Computed values

RPBE on r2SCAN geometries gives vacancy-mediated Bi diffusion in TaN (P-62m, hexagonal) (replacing tantalum, with a tantalum-site vacancy as its partner) (remark: the same calculation in r2SCAN missed its lab check; may not be converged with the cell's size) an E_a for diffusion at constant c_v of 4.54 eV.